DFT results

At the r2SCAN+rVV10 with HSE06 band edges level, I4/mmm In(110) on P63mc GaN(11-20), fit 2 (remark: this method failed a lab check: a barrier's change between two metals on one substrate) shows a Schottky barrier height for electrons of 0.970 eV and a Schottky barrier height for holes of 2.23 eV.